DFT results

Al<sub>10</sub>MgO<sub>16</sub> (R3m) by r²SCAN => K<sub>0</sub> 208 GPa
CuCr<sub>2</sub>As<sub>2</sub> (P3m1) by r2SCAN+rVV10 => largest site-resolved magnetic moment 3.21 μ_B, magnetisation μ<sub>0M</sub> 0.01 T, magnitude of the spin polarization at the Fermi level 5 %, energy advantage of parallel spin alignment over the best alternative arrangement -87 meV per magnetic atom